DFT results

AlRe₄Ti₅ in P4/mmm, No. 123 | DFT (r2SCAN) | charge-current spin polarization Pj (majority spin positive): 0.00 % | ħω_p (minimum over directions): 2.98 eV | plasma frequency maximized over polarization directions: 5.50 eV | resistivity–MFP product: 11.0 10⁻¹⁶ Ω m² | best-axis ρλ product: 8.3 10⁻¹⁶ Ω m² | resistivity scaling figure of merit ρ0 × λ (worst axis): 29.5 10⁻¹⁶ Ω m²
Ni₇W₆ in R-3m, No. 166 | DFT (r2SCAN) | charge-current spin polarization Pj (majority spin positive): 14 % | ħω_p (minimum over directions): 2.47 eV | plasma frequency maximized over polarization directions: 2.89 eV | resistivity–MFP product: 15.1 10⁻¹⁶ Ω m² | best-axis ρλ product: 13.0 10⁻¹⁶ Ω m² | resistivity scaling figure of merit ρ0 × λ (worst axis): 16.4 10⁻¹⁶ Ω m²
Ta₂InSe₄ in Imm2, No. 44 | DFT (r2SCAN) | charge-current spin polarization Pj (majority spin positive): 0.00 % | ħω_p (minimum over directions): 0.43 eV | plasma frequency maximized over polarization directions: 2.77 eV | resistivity–MFP product: 37.4 10⁻¹⁶ Ω m² | best-axis ρλ product: 22.7 10⁻¹⁶ Ω m² | resistivity scaling figure of merit ρ0 × λ (worst axis): 836.7 10⁻¹⁶ Ω m²
Ni₂Sc₄C₅ in Pmm2, No. 25 | DFT (r2SCAN) | charge-current spin polarization Pj (majority spin positive): 0.00 % | ħω_p (minimum over directions): 0.99 eV | plasma frequency maximized over polarization directions: 4.42 eV | resistivity–MFP product: 26.8 10⁻¹⁶ Ω m² | best-axis ρλ product: 11.4 10⁻¹⁶ Ω m² | resistivity scaling figure of merit ρ0 × λ (worst axis): 176.0 10⁻¹⁶ Ω m²
ZnZr₂N in Cmcm, No. 63 | DFT (r2SCAN) | charge-current spin polarization Pj (majority spin positive): 0.00 % | ħω_p (minimum over directions): 2.32 eV | plasma frequency maximized over polarization directions: 4.15 eV | resistivity–MFP product: 18.5 10⁻¹⁶ Ω m² | best-axis ρλ product: 10.4 10⁻¹⁶ Ω m² | resistivity scaling figure of merit ρ0 × λ (worst axis): 36.9 10⁻¹⁶ Ω m²
YRh in Cmcm | r²SCAN+rVV10 | charge-current spin polarization Pj (majority spin positive): 0.00 % | root-mean-square Fermi speed ⟨v_F²⟩^(1/2): 4.71 10⁵ m/s | ħω_p (minimum over directions): 1.71 eV | resistivity–MFP product: 52.6 10⁻¹⁶ Ω m² | best-axis ρλ product: 35.9 10⁻¹⁶ Ω m² | resistivity scaling figure of merit ρ0 × λ (worst axis): 83.9 10⁻¹⁶ Ω m²
Ac₄P₃S in Cmmm, No. 65 | r²SCAN+rVV10 | charge-current spin polarization Pj (majority spin positive): 0.00 % | root-mean-square Fermi speed ⟨v_F²⟩^(1/2): 7.35 10⁵ m/s | ħω_p (minimum over directions): 3.33 eV | resistivity–MFP product: 32.2 10⁻¹⁶ Ω m² | best-axis ρλ product: 31.5 10⁻¹⁶ Ω m² | resistivity scaling figure of merit ρ0 × λ (worst axis): 33.4 10⁻¹⁶ Ω m²
Al₃Ni₄Ta in R-3m, No. 166 | DFT (r2SCAN) | charge-current spin polarization Pj (majority spin positive): 0.00 % | ħω_p (minimum over directions): 3.59 eV | plasma frequency maximized over polarization directions: 3.61 eV | resistivity–MFP product: 14.4 10⁻¹⁶ Ω m² | best-axis ρλ product: 14.2 10⁻¹⁶ Ω m² | resistivity scaling figure of merit ρ0 × λ (worst axis): 14.5 10⁻¹⁶ Ω m²